aqueous In-N scission with the HF/H3O⁺ pair as the etchant (InCl2(H2O)-NHIn(OH)2(H2O) cluster for InN), extra explicit H2O: 3, etchant: 1 mol/L, preassociated, pathway: metal binds incoming ligand first | ωB97M-V/SMD//B3LYP-D4 (remark: this method missed its lab check; a structure keeps a stray imaginary mode; includes the metal's uptake of water; the metal may hold too few waters; forms with a further bridge, which can be much lower, were left out) | electronic energy of the post-reaction complex with respect to the separated reactants: -213.6 kJ/mol
reaction Si(OH)F2-OH + H3PO4 + H3O⁺ (Si–O cleavage, aq), 3 extra explicit H2O, [preassociated etchant] = 1 M, associative mechanism | ωB97M-V/SMD//B3LYP-D4 (remark: this method missed its lab check) | electronic energy of the post-reaction complex with respect to the separated reactants: -44.0 kJ/mol
wet-etch step in which aqueous F⁻ breaks the Ta-O bond of the Ta2O5 cluster model TaO(OH)2-OTaO(OH)2, explicit solvation by 6 further H2O, 1 mol dm⁻³ etchant, mechanism in which the metal first coordinates the new ligand | ωB97M-V/SMD//B3LYP-D4 (remark: this method missed its lab check; includes the metal's uptake of water; the metal may hold too few waters; forms with a further bridge, which can be much lower, were left out) | electronic energy of the post-reaction complex with respect to the separated reactants: -171.4 kJ/mol
the aqueous cleavage of the Si-P bond of SiH2(OH)-PH2 (a cluster model of phosphorus-doped silicon) by OH⁻ with N(CH3)4⁺, 3 further explicit waters, etchant at 1 mol/L, its parts already together, associative path | ωB97M-V/SMD//B3LYP-D4 (remark: this method missed its lab check) | electronic energy of the post-reaction complex with respect to the separated reactants: -139.6 kJ/mol
Si-Si bond cleavage in SiH(SiH3)2-SiH3 (a cluster model of silicon) by OH⁻ in aqueous solution, 6 extra explicit H2O, [etchant] = 1 M, associative pathway | ωB97M-V/SMD//B3LYP-D4 (remark: this method missed its lab check) | electronic energy of the post-reaction complex with respect to the separated reactants: -110.5 kJ/mol
the aqueous cleavage of the Ge-Ge bond of Ge(OH)3-GeH3 (a cluster model of germanium) by HF with H3O⁺, 3 further explicit waters, etchant at 1 mol/L, its parts already together, associative path | ωB97M-V/SMD//B3LYP-D4 (remark: this method missed its lab check) | electronic energy of the post-reaction complex with respect to the separated reactants: -46.4 kJ/mol
breaking of the Si-O bond in a cluster model of SiO2, Si(OH)2F-OSiH3, on reaction with H3PO4 in the aqueous phase, +1 explicit H2O, [etchant] = 1 M, associative route | ωB97M-V/SMD//B3LYP-D4 (remark: this method missed its lab check) | electronic energy of the post-reaction complex with respect to the separated reactants: -34.4 kJ/mol
breaking of the Si-O bond in a cluster model of SiO2, Si(OSiH3)F2-OSiH3, on reaction with H3PO4 in the aqueous phase, 6 extra explicit H2O, [etchant] = 1 M, associative pathway | ωB97M-V/SMD//B3LYP-D4 (remark: this method missed its lab check) | electronic energy of the post-reaction complex with respect to the separated reactants: -30.4 kJ/mol
Si-N bond-breaking reaction in wet etching of silicon nitride by aqueous H3PO4 plus H3O⁺ (cluster model Si(NHSiH3)2(NH2)-NHSiH3), 3 extra explicit H2O, [preassociated etchant] = 1 M, associative mechanism | ωB97M-V/SMD//B3LYP-D4 (remark: this method missed its lab check) | electronic energy of the post-reaction complex with respect to the separated reactants: -159.3 kJ/mol
the aqueous cleavage of the Si-Si bond of Si(OH)3-Si(GeH3)3 (a cluster model of SiGe) by HF, 3 further explicit waters, etchant at 1 mol/L, associative path | ωB97M-V/SMD//B3LYP-D4 (remark: this method missed its lab check) | electronic energy of the post-reaction complex with respect to the separated reactants: -161.0 kJ/mol
the aqueous cleavage of the Si-Si bond of Si(OH)3-SiH2PH2 (a cluster model of phosphorus-doped silicon) by HF, 3 further explicit waters, etchant at 1 mol/L, associative path | ωB97M-V/SMD//B3LYP-D4 (remark: this method missed its lab check) | electronic energy of the post-reaction complex with respect to the separated reactants: -165.8 kJ/mol